Formula; Case; Theory; Remark; Result
Pca2_1 HfO2 (101) slab in vacuum (8 cation layers); bulk polarization along c, N in place of O on the positive termination and H⁺ bound to the negative one, 1 of each per 36 Å² cell; r2SCAN on r2SCAN+rVV10 geometries; "not checked against measurements; the bare film is only metastable"; reaction energy per pair of surface charges added to the bare film, consuming NH3 and releasing H2O (negative = favorable) -0.001 eV
substrate-free ZrO2 film 6 cation layers thick, cut parallel to the (110) plane of the tetragonal P42/nmc crystal; 1 oxygen per 26 Å² of each face exchanged for 2 chlorine apiece, indices for lattice parameters 3.6, 3.6 and 5.2 Å; PBEsol on r2SCAN+rVV10 geometries; "not checked against measurements; the bare film is only metastable; it may have no barrier to the lower form; only metastable"; formation energy of the Cl-substituted slab from the clean slab and HCl with loss of H2O, per O replaced by 2 Cl (negative if favourable) -1.395 eV
Pca2_1 Hf0.5Zr0.5O2 (101) slab in vacuum (8 cation layers); polar c axis, alternating Hf/Zr planes, 3 × (O → NH) per 37 Å² surface cell on each side; PBEsol on r2SCAN+rVV10 geometries; "not checked against measurements; includes the effect of the field from its faces' net charge; the bare film is only metastable; it may have no barrier to the lower form; only metastable"; energy per O-to-NH exchange on the clean film by reaction with NH3 and loss of H2O (products minus reactants) 0.864 eV
6-cation-layer free-standing (0001) slab of hexagonal wurtzite AlN (P63mc); (2×2) surface cell of 33 Å², F⁻ added to the positive face and H⁺ to the negative face, 2 of each; LDA on r2SCAN+rVV10 geometries; "not checked against measurements; includes the effect of the field from its faces' net charge; the bare film is only metastable"; HF adsorption energy per pair of charges placed on the faces, relative to the clean slab (negative if exothermic) -6.088 eV